| crystal | space group | theory | remark | result |
|---|---|---|---|---|
| triclinic Mn13Ge2 | P-1 | r2SCAN+DMFT at 600 K with a fixed double counting | - | T_vis of a 10 nm metal film from DMFT 22 %; calculated paramagnetic-state gap in the dynamical mean-field theory calculation of optical properties 0.0 eV; DMFT optical conductivity integrated up to 0.5 eV, normalized to the band-structure value 62 %; DMFT absorption coefficient at 5000 nm 25.0 per μm; reflectance at a wavelength of 5000 nm from dynamical mean-field theory 82 %; share of incident solar energy absorbed by a flat surface in DMFT 39.4 % |
| rhombohedral Tm4BS3 | R-3m | r2SCAN | 4f moments left out; the magnetic order is undecided | maximum local magnetic moment 0.33 Bohr magnetons; Js 0.00 T; magnitude of the spin polarization at the Fermi level 0.00 %; energy change from FM to the most stable non-FM ordering 0.0 meV per magnetic atom |